Calculated properties

We ran HSE on a Si atom (bonded to 3 C at 1.89 to 1.97 Å and 1 Si at 2.59 Å; 1.9 Å from the defect's centre; 1.9 Å into the 4H-SiC from the interface) at a C vacancy (charge -2; 3.7 Å into the 4H-SiC from the interface) in a stack of SiO2 on 4H-SiC(1-100) (remark: one small model of the interface) and found that its ground-state Si partial charge from intrinsic atomic orbitals is 0.55 e.
When O vacancy with added N near the amorphous Al2O3/amorphous InGaZnO4 interface (distance from interface 1 into the amorphous InGaZnO4: 0.2 Å) is calculated with r²SCAN (remark: one site in one model; a lower structure may be missing; the defect moves or rebonds away from this site; includes a wider rearrangement of the stack; its depth differs with its charge; not checked against measurements), the passivation reaction energy at the midgap Fermi level of amorphous InGaZnO4, chemical potential set by N2 molecules (negative if exothermic) is 0.12 eV and the passivation reaction energy at the midgap Fermi level of amorphous InGaZnO4, NH3 consumed and 3/2 H2 formed (negative if exothermic) is 1.11 eV.